Calculations on a C atom (in C4H12NSi; bonded to 3 H and C; one of 2 alike) of reacted SiH2(NEt2)2 (split into C4H12NSi (on O) and C4H10N (on Si)) on dried a-SiO2 slab with a free OH coverage of 1.4 nm⁻² and strained Si exposed at the surface (areal coverage of 0.69 per square nanometer) with HSE06 ΔSCF on r2SCAN+rVV10 geometries (remark: its lab check passed, but had no case like this; one small patch, and a learned potential made the glass; the surface is metastable, as it has a lower form; other products may be lower) yield a core-level C 1s binding energy (from the vacuum level of the adsorbate-free surface, calibrated to one measured line) of 290.50 eV. With RPBE ΔSCF on r2SCAN+rVV10 geometries, we obtain for a C atom (in C7H9Ru; bonded to H, 2 C and Ru; one of 4 alike) of the adsorbed product of the step Ru(EtCp)2 → Ru(EtCp)* + EtCp* on (0001) face of ruthenium with 25% of its hcp hollows filled by oxygen in a 2×2 superstructure (areal coverage of 0.99 per square nanometer) (remark: its lab check passed, but had no case like this; the product may have lower forms) a core-level C 1s binding energy (from the Fermi level, calibrated to one measured line) of 284.79 eV.